First-principles data

| compound | space group | method | compression modulus [GPa] |
|---|---|---|---|
| monoclinic RuY₂O₆ | P2₁/c, no. 14 | r2SCAN+rVV10 | 98 |
| ZrNiAu | I4mm | DFT (r2SCAN) | 162 |
| monoclinic Bi₅Sc₆Te | C2/m, no. 12 | r2SCAN+rVV10 | 67 |
| tetragonal Nb₃Sb₃Te₄ | I-42m, no. 121 | r2SCAN+rVV10 | 102 |
| tetragonal ordered CdTe₀.₂₅Se₀.₅S₀.₂₅ | I-42m, no. 121 | r2SCAN+rVV10 | 53 |
| ScPdPt6 | P4/mmm | DFT (r2SCAN) | 232 |
| hexagonal Mn₅Ge₃ | P6₃/mcm, no. 193 | DFT (r2SCAN) | 104 |
| rhombohedral ordered YTe₀.₅Se₀.₅ | R3m, no. 160 | DFT (r2SCAN) | 70 |